Simulation summary

Li2SrSe2 in P-3m1 | r²SCAN | me*: 0.62 mₑ